We ran rev-vdW-DF2 on *CH₃CH(CH₃)NCHCNCH(CH₃)CH₃ → *CH₃CH(CH₃)NCCHNC(CH₃)CH₃ + *H on the Co/Si-terminated CoSi(100) facet (remark: not checked against measurements) and found that its reaction energy (each species adsorbed separately) is 0.49 eV.